Calculated properties

Si-Si bond cleavage in Si(SiH3)(OH)2-SiH3 (a cluster model of silicon) by HF2⁻ in aqueous solution, 1 M etchant, 2 more waters treated explicitly, associative channel by DLPNO-CCSD(T)/CBS//B3LYP-D4 plus ωB97M-V/SMD solvation (remark: this method missed its lab check) -> Gibbs free energy of the reactant complex relative to the separated reactants at 25 °C 10.9 kJ/mol, Gibbs energy change at 25 °C on going from the separated reactants to transition state 1 (Si-F formation accompanied by 2 H transfers) 54.0 kJ/mol, G_rel of the 1st intermediate (adduct, T = 25 °C, referenced to separated reactants) 32.9 kJ/mol, Gibbs energy change from the separated reactants to transition state 2 (Si–Si bond scission) at 25 °C 59.4 kJ/mol, second-intermediate free energy referenced to the free reactants (bond broken, entering group bonded to the centre, 25 °C) 38.8 kJ/mol, ΔG of the product complex vs. separated reactants (25 °C) -109.1 kJ/mol
α-quartz SiO2 (P3221), Hf on Si's site next to Hf on Si's site, charge +1, spin 1/2, about C1 symmetry, nucleus: Si with 4 O at 1.59 to 1.63 Å, 3.53 Å from the atom with the most spin by r2SCAN on HSE06 geometries (remark: the isotropic part lacks core polarization) -> ²⁹Si isotropic hyperfine coupling constant 4.73 MHz, ²⁹Si dipolar hyperfine coupling T (A∥ = a_iso + 2T) -0.45 MHz
cubic Si (silicon) (Fd-3m), interstitial Be at the 90° Shockley partial, Burgers vector 1/6⟨112⟩, line along ⟨110⟩, glide plane (111), core structure: glide set, with the double-period reconstruction, one defect per 15.4 Å of line by r²SCAN -> dNN(Be) at the dislocation core, q = 0 2.14 Å, net atomic charge of Be at the dislocation core from Löwdin population analysis, charge state 0 1.34 e, distance r from the core center, most stable site, charge state 0 1.1 Å, excess Voronoi volume of its most stable site in the clean dislocation core, for charge state 0 0.8 %
otherwise clean AlN(10-10) surface, reaction GeH4(g) + NH2* → NH(GeH3)* + H2(g) (exchange with a surface group; the molecule's Ge atom gives one of its own H atoms to the leaving group, and takes the surface's) at a surface Al atom, neighbouring N site occupied by H, cell area 1.23 nm² by transition-state theory on r2SCAN+rVV10 (remark: not checked against measurements; a lower path may exist; the reference surface relaxed to a lower form; the surface rearranged as it relaxed) -> log10(rate/s⁻¹) per free site from the gas at 1 Torr, 1100 °C -3.4, log10(rate/s⁻¹) per free site from the gas at 1 Torr, 1350 °C -2.0, log10(rate/s⁻¹) per free site from the gas at 1 Torr, 1600 °C -0.9, log10(k/s⁻¹) from an intermediate at 1100 °C 2.8, log10(k/s⁻¹) from an intermediate at 1350 °C 4.6, log10(k/s⁻¹) from an intermediate at 1600 °C 6.0